formula, space group, functional, crystal density [g cm⁻³], energy relative to competing phases [meV/atom], atomization energy per atom [eV per atom], density of states at the Fermi level [per eV per atom]
V-Re-Co compound V2ReCo, P4_2/mmc, r2SCAN meta-GGA, 11.15, 154, 5.55, 0.79